DFT results

Crystal, Space group, System, Method, Result
PtAg3, P63/mmc, started as Cmcm, DFT (r2SCAN), ρ_calc 11.78 g/cm3; average nearest-neighbor distance 2.673 Å; a-axis length 4.546 Å; cell parameter along the c axis 8.173 Å; closest interatomic contact involving platinum 2.625 Å
RbCaCl₃, P4/mbm, -, hybrid DFT (HSE06), ρ_calc 2.501 g/cm3; average nearest-neighbor distance 2.863 Å; a-axis length 7.501 Å; cell parameter along the c axis 5.472 Å; mean distance d_avg of the 6 nearest atoms from the Ca site 2.729 Å